According to DFT-HSE06, the (Be_B + C_B) complex in h-BN (space group P63/mmc) (at the measured lattice, charge -1, spin 1/2, about Cs symmetry, nucleus: B with 3 N at 1.44 to 1.45 Å, 2.47 Å from the atom with the most spin) (remark: in a test radical the isotropic part was over 25% off the all-electron value) has an isotropic component of the boron-11 hyperfine interaction of 2.96 MHz and a ¹¹B anisotropic hyperfine constant b (A∥ = a + 2b) of 2.34 MHz.